First-principles data

| Compound | Symmetry | Case | Functional | Result |
|---|---|---|---|---|
| Hf2Sb | I4/mmm | 121Sb Mössbauer spectrum | r²SCAN | δ_IS (Sb, rel. to InSb) 2.04 mm/s; Mössbauer quadrupole coupling of antimony -4.84 mm/s; V_zz at the Sb nucleus 11.0 ×10²¹ V/m²; antimony electric field gradient (EFG) asymmetry parameter 0.00 |
| Sc4SbAsTe2 | P2/m | - | r²SCAN | Im ε_inter at ħω = 3 eV 9.9; Im ε_inter at ħω = 5 eV 8.3 |
| Ca3PbCl8 | R-3m | - | r²SCAN+rVV10 | cell volume per atom 28.0 Å³ per atom |
| Ag7S2ClF2 | Imm2 | - | r²SCAN | average Bader volume of Ag 18.6 Å^3; average Bader volume of S 18.6 Å^3; average Bader volume of Cl 25.3 Å^3; average Bader volume of F 11.9 Å^3 |
| HfTa4Mo | C2/m | - | r²SCAN | Hf 5d PDOS at E_F (states/eV/Hf atom) 1.13; Ta 5d PDOS at E_F (states/eV/Ta atom) 1.02; Mo 4d PDOS at E_F (states/eV/Mo atom) 0.57 |
| Au2SbSe | Cm | - | r²SCAN | plasma energy 3.81 eV; root-mean-square Fermi velocity 6.92 ×10⁵ m/s; electrical resistivity times electron MFP 25.6 ×10⁻¹⁶ Ω m²; minimum plasma frequency 1.57 eV; maximum plasma frequency 5.41 eV; resistivity scaling figure of merit ρλ for the best axis 13.6 ×10⁻¹⁶ Ω m² |
| C6H10CuN8O6 | P-1 | - | r²SCAN+rVV10 | C44 15.4 GPa; C55 15.9 GPa; C66 19.7 GPa; C14 0.5 GPa; C15 10.1 GPa; C16 16.2 GPa |
| Wadsley–Roth Nb9O21(PO4) | I-4 | - | r²SCAN shifted to the HSE06 gap | refractive index at 589 nm (E ⊥ c) 2.23; refractive index along the c axis at 589 nm 2.22 |